Relaxed structures from a DFT study of Be on B's site next to C on N's site in BN (F-43m)

They can include metastable forms and reference structures, such as a clean host or a free molecule. Learned potentials proposed many of the starting structures, and made any amorphous part.

A periodic cell (B127BeCN127), relaxed in r2SCAN:
256
Lattice="-7.2192 7.2192 7.2192 7.2192 -7.2192 7.2192 7.2192 7.2192 -7.2192" pbc="T T T"
N 8.12 6.317 -6.315
B 7.216 5.424 -5.411
N 4.507 4.515 -4.509
N 8.11 4.528 -4.496
N 6.313 6.321 -4.509
N 4.51 8.123 -4.511
B 3.605 3.61 -3.607
B 7.216 3.612 -3.6
B 5.411 5.417 -3.606
N 4.509 2.708 -2.705
N 8.12 2.708 -2.707
N 2.705 4.513 -2.706
N 6.313 4.515 -2.703
N 4.509 6.319 -2.704
B 3.606 1.803 -1.802
B 7.218 1.805 -1.804
B 10.829 1.805 -1.804
B 1.803 3.609 -1.803
B 5.411 3.61 -1.801
B 9.023 3.61 -1.804
B 3.606 5.416 -1.802
B 7.219 5.417 -1.801
B 5.412 7.222 -1.802
B 3.618 9.039 -1.813
B 1.816 10.841 -1.817
N 0.902 0.902 -0.901
N 4.511 0.903 -0.902
N 8.121 0.904 -0.902
N 11.73 0.903 -0.901
N 2.706 2.707 -0.901
N 6.315 2.708 -0.902
N 9.924 2.707 -0.902
N 0.901 4.511 -0.902
N 4.51 4.513 -0.901
N 8.12 4.513 -0.902
N 2.703 6.319 -0.898
N 6.316 6.318 -0.901
N 4.509 8.125 -0.898
N 2.744 9.997 -0.94
Be 1.941 8.888 -0.136
B -0.001 0.001 0
B 3.61 0.001 0
B 7.22 0.002 0
B 10.826 0.003 -0.001
B 1.804 1.804 0.001
B 5.413 1.805 0.001
B 9.023 1.806 0
B -0.001 3.609 0.001
B 3.608 3.609 0.002
B 7.219 3.609 0.001
B 10.826 3.608 0
B 1.801 5.414 0.003
B 5.417 5.411 0.003
B 3.618 7.21 0.015
N 4.517 -0.897 0.902
N 8.121 -0.902 0.902
N 11.728 -0.9 0.904
N -0.904 0.903 0.903
N 2.705 0.902 0.902
N 6.317 0.904 0.902
N 9.925 0.903 0.903
N 0.902 2.707 0.903
N 4.511 2.707 0.902
N 8.121 2.707 0.902
N 11.73 2.707 0.902
N 2.707 4.511 0.904
N 6.318 4.51 0.903
N 9.924 4.511 0.902
N 0.902 6.314 0.903
N 4.52 6.308 0.907
N 2.744 8.084 0.974
C 0.756 10.072 1.048
B 3.619 -1.798 1.803
B 10.825 -1.802 1.805
B 1.804 0.001 1.806
B 5.415 0.002 1.803
B 9.022 0.001 1.805
B 12.63 0.004 1.805
B 0 1.806 1.805
B 3.607 1.804 1.804
B 7.218 1.805 1.805
B 10.827 1.807 1.805
B -1.805 3.61 1.804
B 1.804 3.609 1.805
B 5.415 3.608 1.805
B 9.023 3.61 1.805
B 0 5.413 1.804
B 3.611 5.409 1.81
B 7.22 5.414 1.805
B 1.816 7.207 1.817
B 5.419 7.218 1.81
B -0.011 8.968 1.815
B 3.621 9.012 1.817
B 1.86 10.839 1.815
N 4.515 -2.706 2.709
N 2.708 -0.9 2.709
N 6.315 -0.904 2.704
N 9.925 -0.901 2.708
N 0.901 0.903 2.708
N 4.508 0.903 2.703
N 8.12 0.902 2.706
N -0.901 2.707 2.706
N 2.705 2.706 2.707
N 6.315 2.707 2.705
N 9.926 2.708 2.706
N 0.902 4.51 2.708
N 4.513 4.509 2.708
N 8.122 4.513 2.705
N -0.904 6.313 2.709
N 2.709 6.301 2.722
N 6.32 6.316 2.708
N -2.71 8.12 2.709
N 0.9 8.102 2.725
N 4.527 8.119 2.722
N -0.919 9.938 2.723
N 2.726 9.928 2.725
B 3.619 -3.611 3.617
B 1.815 -1.796 3.618
B 5.414 -1.806 3.609
B 9.021 -1.808 3.607
B -0.001 0.004 3.612
B 3.609 0.001 3.609
B 7.213 -0.002 3.605
B 10.826 0.003 3.611
B -1.802 1.807 3.607
B 1.804 1.805 3.61
B 5.408 1.803 3.604
B 9.02 1.808 3.61
B 0.001 3.61 3.609
B 3.607 3.607 3.609
B 7.22 3.609 3.609
B -1.804 5.414 3.609
B 1.806 5.408 3.616
B 5.415 5.413 3.609
B 0.001 7.209 3.617
B 3.613 7.215 3.614
B -1.814 9.013 3.618
B 1.806 9.023 3.611
N 4.517 -4.513 4.518
N 8.121 -4.512 4.513
N 2.708 -2.706 4.515
N 6.315 -2.71 4.511
N 0.901 -0.9 4.515
N 4.508 -0.904 4.511
N 8.116 -0.911 4.503
N -0.903 0.904 4.513
N 2.706 0.903 4.513
N 6.302 0.9 4.497
N 9.922 0.906 4.514
N -2.699 2.712 4.503
N 0.902 2.707 4.513
N 4.506 2.707 4.507
N 8.121 2.707 4.509
N -0.9 4.513 4.511
N 2.706 4.508 4.516
N 6.315 4.513 4.508
N -2.706 6.32 4.511
N 0.903 6.312 4.518
N 4.513 6.315 4.515
N -4.513 8.122 4.513
N -0.904 8.12 4.515
N 2.708 8.12 4.514
B 7.22 -5.415 5.417
B 5.415 -3.612 5.417
B 3.609 -1.805 5.416
B 7.213 -1.81 5.413
B 1.806 0.003 5.417
B 5.409 -0.004 5.411
B 9.009 -0.009 5.406
B 0 1.807 5.416
B 3.608 1.805 5.414
B 7.206 1.793 5.402
B -1.8 3.615 5.413
B 1.805 3.608 5.417
B 5.407 3.608 5.405
B -3.606 5.419 5.411
B 0.002 5.414 5.417
B 3.608 5.414 5.415
B 7.22 5.421 5.405
B -5.415 7.22 5.414
B -1.805 7.219 5.416
B 1.804 7.219 5.415
B 5.414 7.221 5.415
N 6.317 -4.513 6.319
N 4.508 -2.711 6.317
N 2.706 -0.902 6.317
N 6.302 -0.918 6.314
N 0.902 0.903 6.318
N 4.509 0.901 6.316
N 8.05 0.865 6.28
N -0.902 2.708 6.317
N 2.707 2.707 6.318
N 6.299 2.709 6.298
N -2.692 4.527 6.314
N 0.903 4.511 6.319
N 4.509 4.513 6.316
N 8.12 4.529 6.298
N -4.511 6.319 6.316
N -0.899 6.321 6.317
N 2.706 6.317 6.318
N 6.315 6.319 6.316
B 5.413 -5.414 7.22
B 1.804 -1.804 7.22
B 5.408 -1.811 7.217
B 0 0.001 7.221
B 3.608 -0.001 7.219
B 7.206 -0.012 7.208
B -1.805 1.808 7.222
B 1.805 1.806 7.22
B 5.413 1.804 7.218
B -3.598 3.622 7.208
B 0 3.61 7.22
B 3.608 3.61 7.219
B 7.208 3.62 7.164
B -5.414 5.415 7.218
B -1.799 5.42 7.217
B 1.804 5.415 7.22
B 5.405 5.423 7.209
N 6.315 -2.709 8.121
N 0.902 -0.902 8.121
N 4.506 -0.908 8.121
N -0.902 0.902 8.123
N 2.707 0.904 8.122
N 6.299 0.883 8.123
N -2.705 2.707 8.122
N 0.902 2.707 8.122
N 4.512 2.708 8.123
N -4.493 4.529 8.123
N -0.901 4.513 8.121
N 2.707 4.513 8.122
N 6.301 4.528 8.133
B 3.607 -1.805 9.022
B 1.805 0.002 9.023
B 5.407 -0.01 9.023
B 0 1.805 9.025
B 3.608 1.805 9.025
B -1.804 3.609 9.023
B 1.804 3.609 9.024
B 5.404 3.612 9.027
B -0.001 5.414 9.023
N 4.513 -2.706 9.923
N 2.706 -0.899 9.922
N 0.903 0.904 9.926
N -0.901 2.707 9.928
N 2.707 2.708 9.927
N 0.902 4.51 9.925
B 3.611 -3.604 10.824
B 1.806 -1.799 10.823
B 0.002 0.002 10.828
B 3.608 0 10.829
B -1.799 1.803 10.835
B 1.804 1.805 10.83
B -0.001 3.608 10.828
N 2.709 -2.692 11.716
N 0.903 -0.897 11.726
N -0.899 0.903 11.735

A periodic cell (B127BeCN127, charge -1, net moment 1 μB), relaxed in r2SCAN:
256
Lattice="-7.2192 7.2192 7.2192 7.2192 -7.2192 7.2192 7.2192 7.2192 -7.2192" pbc="T T T"
B 7.218 7.217 -7.217
N 8.12 6.317 -6.315
B 7.215 5.415 -5.411
B 5.41 7.222 -5.411
N 8.118 4.532 -4.491
N 6.311 6.322 -4.507
N 4.509 8.125 -4.51
B 3.606 3.613 -3.606
B 7.215 3.612 -3.609
B 5.409 5.419 -3.605
B 3.602 7.225 -3.603
B 7.215 7.222 -3.606
N 4.505 2.709 -2.701
N 8.12 2.708 -2.706
N 6.311 4.516 -2.701
N 4.506 6.321 -2.702
B 3.607 1.807 -1.802
B 7.218 1.806 -1.807
B 10.828 1.803 -1.804
B 1.802 3.612 -1.803
B 5.41 3.613 -1.802
B 9.021 3.609 -1.807
B 3.602 5.421 -1.798
B 7.215 5.418 -1.802
B 5.407 7.225 -1.798
B 3.608 9.046 -1.804
B 1.819 10.836 -1.807
N 0.902 0.903 -0.901
N 4.511 0.905 -0.902
N 8.122 0.904 -0.902
N 11.73 0.902 -0.9
N 2.704 2.708 -0.9
N 6.315 2.708 -0.901
N 9.924 2.706 -0.902
N 4.509 4.513 -0.899
N 8.119 4.513 -0.901
N 2.702 6.318 -0.898
N 6.314 6.319 -0.899
N 4.509 8.126 -0.898
N 2.753 9.987 -0.949
B 3.609 0 -0.001
B 7.22 0.002 -0.001
B 10.826 0.002 0.003
B 1.803 1.805 0.001
B 5.413 1.806 0
B 9.022 1.805 0
B 12.633 1.804 0.002
B -0.001 3.611 0
B 3.607 3.612 0.003
B 7.219 3.609 0.001
B 10.826 3.608 -0.001
B 1.801 5.42 0.003
B 5.415 5.413 0.006
B 9.022 5.414 0
B 3.608 7.22 0.023
B 7.216 7.221 0.003
Be 1.854 8.974 -0.05
B 5.408 9.026 0.003
B 1.805 12.629 -0.001
N 4.516 -0.896 0.901
N 8.12 -0.902 0.903
N 11.724 -0.896 0.905
N -0.904 0.903 0.904
N 2.705 0.903 0.902
N 6.317 0.904 0.902
N 9.923 0.904 0.904
N 0.902 2.707 0.903
N 4.51 2.707 0.903
N 8.121 2.707 0.903
N 11.73 2.707 0.903
N 2.707 4.511 0.905
N 6.319 4.509 0.904
N 9.924 4.511 0.902
N 0.902 6.314 0.902
N 4.523 6.304 0.908
N 2.753 8.075 0.963
C 0.808 10.02 0.996
B 10.825 -1.802 1.808
B 1.802 -0.002 1.805
B 5.413 0 1.802
B 9.021 0.001 1.807
B -0.001 1.806 1.805
B 3.606 1.804 1.803
B 7.218 1.805 1.806
B 10.826 1.807 1.807
B -1.804 3.612 1.803
B 1.804 3.611 1.805
B 5.415 3.607 1.807
B 9.023 3.609 1.806
B 0.002 5.418 1.802
B 3.612 5.411 1.811
B 7.22 5.412 1.807
B 1.819 7.217 1.813
B 5.417 7.216 1.811
B -0.008 8.998 1.812
B 3.611 9.008 1.813
B -1.806 10.832 1.808
B 1.83 10.836 1.812
N 4.513 -2.708 2.707
N 11.725 -2.703 2.712
N 2.706 -0.9 2.708
N 6.313 -0.905 2.703
N 9.922 -0.901 2.709
N 0.9 0.903 2.708
N 4.506 0.902 2.702
N 8.118 0.902 2.706
N -0.9 2.708 2.704
N 2.704 2.706 2.707
N 6.315 2.705 2.706
N 9.926 2.709 2.706
N 0.903 4.511 2.708
N 4.514 4.507 2.71
N 8.122 4.512 2.706
N -0.903 6.315 2.707
N 2.711 6.3 2.724
N 6.321 6.314 2.71
N 0.902 8.103 2.725
N 4.527 8.117 2.724
N -0.924 9.929 2.728
N 2.725 9.926 2.725
B 1.801 -1.8 3.615
B 5.41 -1.809 3.606
B 9.018 -1.807 3.608
B 3.605 -0.002 3.607
B 7.212 -0.003 3.607
B -1.804 1.81 3.608
B 1.803 1.804 3.61
B 5.408 1.8 3.606
B 9.021 1.807 3.615
B -3.607 3.616 3.607
B 0.001 3.612 3.608
B 3.608 3.606 3.611
B 7.221 3.606 3.614
B -1.802 5.417 3.606
B 1.808 5.41 3.615
B 5.417 5.411 3.613
B 0.005 7.216 3.612
B 3.614 7.214 3.615
B -1.811 9.026 3.615
B 1.805 9.022 3.605
B 3.612 10.823 3.612
N 4.516 -4.514 4.519
N 8.12 -4.512 4.513
N 2.706 -2.707 4.515
N 6.313 -2.712 4.51
N 9.922 -2.706 4.514
N 0.899 -0.896 4.519
N 4.505 -0.906 4.509
N 8.115 -0.915 4.5
N -0.905 0.905 4.514
N 2.704 0.902 4.512
N 6.3 0.897 4.496
N 9.921 0.907 4.514
N -2.696 2.713 4.5
N 0.901 2.707 4.513
N 4.505 2.705 4.507
N 8.121 2.707 4.51
N -0.899 4.515 4.51
N 2.707 4.507 4.517
N 6.316 4.512 4.511
N -2.705 6.322 4.509
N 0.904 6.312 4.519
N 4.515 6.313 4.518
N -4.513 8.124 4.512
N -0.904 8.122 4.515
N 2.709 8.119 4.516
B 7.22 -5.416 5.417
B 5.413 -3.613 5.415
B 3.605 -1.808 5.413
B 7.212 -1.808 5.411
B 1.802 0.002 5.417
B 5.409 -0.005 5.41
B 9 0 5.415
B -0.003 1.807 5.416
B 3.608 1.803 5.414
B 7.211 1.789 5.412
B -1.802 3.616 5.411
B 1.805 3.608 5.417
B 5.411 3.603 5.412
B -3.606 5.419 5.41
B 0.002 5.415 5.415
B 3.61 5.412 5.418
B 7.224 5.417 5.412
B -5.414 7.219 5.414
B -1.803 7.222 5.413
B 1.806 7.218 5.415
B 5.416 7.217 5.418
N 6.317 -4.513 6.319
N 4.506 -2.712 6.317
N 8.118 -2.708 6.317
N 2.704 -0.903 6.317
N 6.3 -0.919 6.312
N 0.901 0.904 6.319
N 4.507 0.899 6.314
N 8.06 0.855 6.27
N -0.902 2.709 6.317
N 2.706 2.706 6.319
N 6.298 2.707 6.298
N -2.692 4.528 6.312
N 0.902 4.511 6.319
N 4.508 4.512 6.318
N 8.121 4.53 6.298
N -4.51 6.321 6.314
N -0.898 6.321 6.317
N 2.706 6.316 6.319
N 6.315 6.32 6.318
B 5.408 -1.809 7.215
B 3.608 -0.001 7.218
B 7.211 -0.003 7.204
B 1.804 1.805 7.22
B 5.418 1.803 7.218
B -3.608 3.617 7.204
B -0.002 3.609 7.219
B 3.611 3.609 7.221
B 7.211 3.617 7.193
B -1.801 5.419 7.215
B 1.804 5.414 7.221
B 5.408 5.419 7.222
N 6.315 -2.708 8.12
N 0.901 -0.902 8.122
N 4.505 -0.908 8.12
N -0.902 0.902 8.124
N 2.706 0.904 8.121
N 6.298 0.884 8.121
N -2.706 2.707 8.122
N 0.901 2.707 8.122
N 4.51 2.708 8.123
N -4.494 4.53 8.121
N -0.902 4.512 8.12
N 2.705 4.513 8.123
N 6.295 4.532 8.125
B 3.608 -1.804 9.021
B 1.805 0.002 9.023
B 5.411 -0.003 9.018
B -0.002 1.805 9.024
B 3.611 1.806 9.024
B -1.81 3.606 9.021
B 1.803 3.609 9.024
B -3.607 5.417 9.018
B -0.003 5.412 9.022
N 4.514 -2.705 9.922
N 2.707 -0.898 9.922
N 0.902 0.904 9.926
N 4.508 0.903 9.927
N -0.902 2.705 9.927
N 2.705 2.708 9.927
N 0.9 4.509 9.924
B 1.808 -1.8 10.825
B 0.002 0 10.83
B 3.61 0.003 10.826
B -1.801 1.8 10.834
B 1.804 1.806 10.829
B -0.003 3.607 10.827
N 2.711 -2.691 11.715
N 0.903 -0.896 11.726
N -0.898 0.902 11.736

A periodic cell (B127BeCN127, charge -2), relaxed in r2SCAN:
256
Lattice="-7.2192 7.2192 7.2192 7.2192 -7.2192 7.2192 7.2192 7.2192 -7.2192" pbc="T T T"
B 7.239 5.426 -5.425
B 5.423 7.239 -5.414
N 8.127 4.481 -4.48
N 6.301 6.321 -4.494
N 4.493 8.129 -4.494
B 3.616 3.617 -3.616
B 7.231 3.607 -3.606
B 5.419 5.426 -3.614
B 3.606 7.227 -3.605
N 4.519 2.713 -2.713
N 8.124 2.696 -2.696
N 2.711 4.519 -2.712
N 6.319 4.513 -2.704
N 4.506 6.321 -2.701
N 2.7 8.123 -2.701
B 3.614 1.811 -1.81
B 7.223 1.803 -1.802
B 10.837 1.796 -1.796
B 1.811 3.612 -1.81
B 5.419 3.615 -1.809
B 9.029 3.605 -1.801
B 3.612 5.419 -1.806
B 7.222 5.416 -1.81
B 1.802 7.222 -1.802
B 5.413 7.223 -1.805
B 3.603 9.029 -1.798
N 4.518 0.907 -0.907
N 8.122 0.899 -0.899
N 11.728 0.899 -0.899
N 2.724 2.725 -0.91
N 6.319 2.708 -0.903
N 9.926 2.705 -0.896
N 0.904 4.513 -0.903
N 4.517 4.518 -0.904
N 8.122 4.511 -0.9
N 2.705 6.318 -0.9
N 6.317 6.318 -0.901
N 0.9 8.121 -0.9
N 4.51 8.122 -0.898
N 2.705 9.924 -0.899
B 3.596 0.001 0
B 7.218 -0.001 0.001
B 10.838 -0.002 0.003
B 1.804 1.795 -0.019
B 5.412 1.805 -0.003
B 9.026 1.803 0.004
B 0.001 3.599 0.003
B 3.613 3.612 -0.007
B 7.22 3.61 -0.001
B 1.804 5.412 -0.001
B 5.416 5.416 -0.002
B -0.001 7.219 0.001
B 3.608 7.22 0.002
B 1.802 9.03 0.004
C 0.945 -0.947 0.947
N 4.512 -0.904 0.905
N 8.121 -0.902 0.902
N 11.729 -0.901 0.901
N 2.724 0.917 0.898
N 6.316 0.901 0.901
N 9.924 0.903 0.906
N 0.899 2.708 0.901
N 4.517 2.712 0.899
N 8.12 2.707 0.904
N -0.905 4.513 0.906
N 2.706 4.512 0.9
N 6.317 4.513 0.902
N 0.901 6.316 0.902
N 4.511 6.316 0.902
N -0.902 8.121 0.901
N 2.707 8.12 0.905
N 0.903 9.925 0.905
B 3.603 -1.811 1.811
B 7.219 -1.804 1.804
B 10.838 -1.799 1.799
B 1.792 -0.021 1.794
B 5.407 -0.004 1.804
B 9.025 0.001 1.805
B -0.021 1.795 1.805
B 3.603 1.799 1.793
B 7.215 1.802 1.803
B 10.825 1.81 1.813
B -1.811 3.612 1.813
B 1.797 3.599 1.799
B 5.411 3.606 1.8
B 9.019 3.613 1.81
B -0.002 5.412 1.805
B 3.605 5.41 1.802
B 7.217 5.414 1.808
B -1.803 7.222 1.803
B 1.803 7.218 1.804
B 5.415 7.216 1.809
B 0.002 9.03 1.804
B 3.613 9.021 1.811
B 1.81 10.835 1.811
N 4.521 -2.716 2.716
N 8.123 -2.702 2.702
N 11.732 -2.704 2.705
N 2.737 -0.909 2.739
N 6.317 -0.904 2.708
N 9.925 -0.899 2.707
N 0.897 0.917 2.726
N 4.513 0.899 2.707
N 8.119 0.901 2.707
N -0.911 2.725 2.726
N 2.703 2.705 2.705
N 6.314 2.701 2.701
N 9.918 2.712 2.713
N -2.713 4.519 2.713
N 0.898 4.512 2.707
N 4.506 4.507 2.7
N 8.117 4.512 2.708
N -0.902 6.318 2.707
N 2.701 6.314 2.702
N 6.315 6.314 2.706
N -2.702 8.123 2.701
N 0.903 8.12 2.708
N 4.513 8.116 2.709
N -0.9 9.924 2.707
N 2.714 9.916 2.716
B 3.615 -3.616 3.617
B 7.226 -3.607 3.608
B 1.81 -1.811 3.604
B 5.416 -1.811 3.615
B 9.027 -1.801 3.607
B -0.002 0.001 3.597
B 3.611 -0.013 3.613
B 7.217 -0.002 3.61
B -1.812 1.811 3.615
B 1.792 1.799 3.605
B 5.408 1.799 3.605
B 9.018 1.807 3.613
B -3.618 3.617 3.618
B -0.009 3.612 3.614
B 3.601 3.602 3.603
B 7.211 3.605 3.608
B -1.808 5.419 3.613
B 1.8 5.41 3.607
B 5.408 5.407 3.608
B -3.607 7.227 3.608
B 0 7.22 3.61
B 3.606 7.211 3.608
B -1.8 9.029 3.605
B 1.809 9.021 3.615
N 4.517 -4.519 4.519
N 8.127 -4.493 4.494
N 2.714 -2.716 4.523
N 6.321 -2.708 4.515
N 0.903 -0.904 4.514
N 4.522 -0.906 4.523
N 8.121 -0.902 4.513
N -0.909 0.907 4.519
N 2.705 0.899 4.515
N 6.315 0.899 4.511
N -2.715 2.713 4.521
N 0.897 2.712 4.518
N 4.505 2.699 4.506
N 8.116 2.701 4.508
N -0.905 4.518 4.518
N 2.699 4.507 4.508
N 6.308 4.494 4.494
N -2.702 6.321 4.508
N 0.901 6.316 4.513
N 4.492 6.31 4.494
N -4.495 8.129 4.494
N -0.9 8.122 4.511
N 2.707 8.116 4.515
B 7.245 -5.417 5.417
B 5.422 -3.619 5.424
B 3.613 -1.811 5.418
B 7.221 -1.808 5.417
B 1.802 -0.004 5.409
B 5.415 -0.005 5.417
B -0.005 1.805 5.414
B 3.603 1.799 5.41
B 7.214 1.806 5.414
B -1.811 3.615 5.421
B 1.798 3.606 5.413
B 5.407 3.604 5.409
B 9.011 3.615 5.421
B -3.616 5.426 5.421
B -0.004 5.416 5.417
B 3.606 5.407 5.409
B 7.199 5.414 5.425
B -5.415 7.239 5.425
B -1.807 7.223 5.414
B 1.807 7.216 5.417
B 5.416 7.193 5.417
N 8.174 -6.253 6.254
N 6.319 -4.51 6.321
N 4.513 -2.708 6.323
N 2.707 -0.904 6.319
N 6.319 -0.904 6.32
N 0.9 0.901 6.318
N 4.51 0.899 6.317
N -0.904 2.708 6.321
N 2.7 2.701 6.316
N 6.311 2.7 6.312
N -2.706 4.513 6.321
N 0.9 4.513 6.319
N 4.493 4.494 6.309
N 8.116 4.494 6.303
N -4.495 6.321 6.303
N -0.903 6.318 6.319
N 2.705 6.314 6.316
N 6.252 6.264 6.254
Be 7.215 -7.216 7.217
B 5.416 -5.417 7.246
B 3.606 -3.607 7.228
B 1.803 -1.804 7.221
B 5.415 -1.808 7.223
B -0.001 -0.001 7.219
B 3.608 -0.002 7.219
B -1.804 1.803 7.224
B 1.802 1.802 7.217
B 5.413 1.806 7.216
B -3.608 3.607 7.232
B -0.002 3.61 7.221
B 3.606 3.605 7.212
B 7.217 3.622 7.219
B -5.427 5.426 7.241
B -1.812 5.416 7.223
B 1.806 5.414 7.219
B 5.423 5.414 7.2
N 4.492 -4.493 8.129
N 2.701 -2.702 8.125
N 0.901 -0.902 8.123
N 4.511 -0.902 8.123
N -0.9 0.899 8.123
N 2.705 0.901 8.121
N -2.698 2.696 8.126
N 0.902 2.707 8.122
N 4.506 2.701 8.118
N -4.482 4.481 8.129
N -0.902 4.511 8.124
N 2.706 4.512 8.119
N 6.301 4.494 8.118
N 6.252 -6.253 8.175
B 3.605 -1.801 9.029
B 1.804 0.001 9.027
B 0.002 1.803 9.028
B 3.612 1.807 9.019
B -1.803 3.605 9.03
B 1.808 3.613 9.021
B 5.419 3.615 9.013
N 2.706 -0.899 9.927
N 0.904 0.903 9.926
N -0.898 2.705 9.928
N 2.711 2.712 9.92
B 1.797 -1.799 10.84
B 0.001 -0.002 10.84
B -1.797 1.796 10.838
B 1.811 1.81 10.827
N 2.703 -2.704 11.734
N 0.899 -0.901 11.731
N -0.9 0.899 11.73
